First-principles data

* rhombohedral Pt₆Co₇ (space group #166): DFT (r2SCAN) volume per atom 13.1 Å³/atom
* tetragonal CuAg₄I₅ (space group #82): DFT (r2SCAN) r2SCAN-calculated ε_inf 4.97
* orthorhombic BiSc₃Sb₂ (space group #71): DFT (r2SCAN) volume per atom 26.0 Å³/atom
* rhombohedral KCsCl (space group #160): vdW-DF3-opt2 volume per atom 51.3 Å³/atom
* orthorhombic Pt₃Ta (space group #59), (101) surface plane: DFT (r2SCAN) vacuum work function 5.26 eV
* triclinic Cd₂Te₃O₈ (space group #1): AMSET without the carriers' screening of phonons (r2SCAN's bands fitted to HSE06's, with spin-orbit coupling) POP share of the total electron scattering rate at 900 K (pure crystal) 96 %, AMSET peak σS² along the most favourable axis divided by σS² along the least favourable axis at equal n-type doping and 900 K 4.5, AMSET power factor at 900 K and optimal electron doping along the most favourable axis 3.1 μW/(cm K²), electrical conductivity σ calculated with AMSET for 10¹⁹ cm⁻³ electron doping at 900 K 1 S/cm, electron mobility at n = 10¹⁹ cm⁻³ and 900 K (AMSET) 1 cm²/(V s)
* rhombohedral Ga₄BeNiNa₂As₃ (space group #160): DFT (r2SCAN) calculated density 4.89 g/cm3, formation energy with respect to competing phases 33 meV/atom, cohesive energy (E_coh) 3.21 eV per atom, density of states at the Fermi level 0.08 per eV per atom
* cubic Hf₇PtBa₄Ra₄O₂₄ (space group #215), (100) surface plane: r2SCAN+rVV10 specific surface energy 1.39 J/m^2
* Sr2NdO3 (space group Immm): r2SCAN+rVV10 transparency bandwidth above the lowest plasmon energy 2.40 eV, width of the energy window where the principal components of Re ε differ in sign 0.00 eV, chroma 93, L* colour parameter 70, redness (a*) 11, b* (yellowness/blueness) 92
* orthorhombic RbB₂AsO₆ (space group #33), (010) surface plane: DFT (r2SCAN) specific surface energy 0.35 J/m^2
* rhombohedral PtSiS (space group #160): DD-r2SCANH with spin-orbit coupling DD-r2SCANH minimum direct gap minus fundamental gap 0.56 eV
* orthorhombic AuHo (space group #63), (010) surface plane: DFT (r2SCAN) vacuum work function 3.42 eV
* tetragonal VO₂ (space group #119): DFT (r2SCAN) calculated density 4.01 g/cm3, formation energy with respect to competing phases 197 meV/atom, cohesive energy (E_coh) 5.89 eV per atom, density of states at the Fermi level 0.39 per eV per atom [expt.: VO2 (P21/c): density = 4.65 g/cm³ (specific gravity), cohesive energy = 5.96 eV per atom (heats of formation)]
* Zr3Nb2Ir3 (space group P63/mcm): anisotropic Eliashberg theory in r2SCAN superconducting transition temperature from anisotropic Eliashberg theory with the r2SCAN functional 1.7 K
* tetragonal Ni₂LuB₂C (space group #139): isotropic Eliashberg theory in PBEsol isotropic Migdal–Eliashberg critical temperature 9.9 K [expt.: superconducting temperature = 16.5 K (single crystal)]
* rhombohedral MoMg₃O₆ (space group #146): hybrid DFT (HSE06) ΔH_f -2.45 eV per atom
* rhombohedral Ti₂Al₂GeO₉ (space group #167): DFT (r2SCAN) computed band gap E_g 3.43 eV
* cubic W₃V (space group #223), (100) surface plane: DFT (r2SCAN) specific surface energy 3.42 J/m^2
* AgNbN2 (space group R-3m): hybrid DFT (HSE06) computed smallest direct gap 1.75 eV
* orthorhombic Sc₃S₄ (space group #65): DFT (r2SCAN) calculated density 3.13 g/cm3, formation energy with respect to competing phases 6 meV/atom, cohesive energy (E_coh) 5.61 eV per atom, density of states at the Fermi level 0.26 per eV per atom
* tetragonal Cu₂NaAsSe₄ (space group #121): hybrid DFT (HSE06) computed smallest direct gap 1.25 eV
* orthorhombic WO₂ (space group #62), double counting: following, kelvin: 600: r2SCAN+DMFT at 600 K, paramagnetic largest PM-state long-lived site magnetic moment along one axis calculated with DMFT 0.04 μ_B, largest equal-time local moment along one axis in DMFT 1.51 μ_B
* β′-MoO₃, temperature: 900, bands: hse06, carriers: electrons, doping: 19: strained cells' stresses (r2SCAN) longitudinal modulus C_L as entered in AMSET 90 GPa
* tetragonal GeSiO₄ (space group #82), temperature: 300: Boltzmann equation in the hybrid HSE06 κ_l,avg (HSE06, T = 300 K) 10.5 W m-1 K-1, lattice thermal conductivity along the least conductive direction at 300 K (BTE, HSE06) 8.37 W m-1 K-1, κ_L anisotropy (max/min) at 300 K from the HSE06 phonon BTE 1.38, mean relative phonon linewidth at 300 K (BTE, HSE06) 2.01 %, HSE06 BTE fraction of phonon thermal conductivity arising from intermode tunneling at 300 K 2.02 %